Computed values

S substituting for Cu at the (211) twin boundary in θ-CuAl2, substituting on the most compressed Cu site, one solute atom per 0.74 nm²
functional: DFT-r2SCAN
remark: not checked against measurements
segregation energy from its most stable form, off the lattice sites beside an empty Cu site, in bulk CuAl2 (negative if bound): 0.12 eV